{"formula": "diamond cubic elemental silicon", "case": "Pt interstitial defect (Ptᵢ), charge +1, spin 1/2, about C2h symmetry, nucleus: Si with 4 Si at 2.36 to 2.37 Å, 5.96 Å from the atom with the most spin, mean of 4 alike", "xc": "r²SCAN on HSE06 geometries", "remark": "probably depends on the cell's size; the isotropic part lacks core polarization", "isotropic ²⁹Si hyperfine coupling a [MHz]": -3.74, "axial ²⁹Si hyperfine coupling b (A∥ = a + 2b) [MHz]": -1.94}